We ran rev-vdW-DF2 on SiH2I2 on Si-terminated h-MoSi2(10-11) and found that its maximum I-Si bond length within the adsorbate is 2.47 Å and its Si–H bond distance in the adsorbate is 1.49 Å.

When SiI4* on Si-terminated TiSi2(021) (C49 phase, cell with a < c < b) is calculated with rev-vdW-DF2 (remark: some starts fell apart, so it may be short-lived), the maximum I-Si bond length within the adsorbate is 2.48 Å.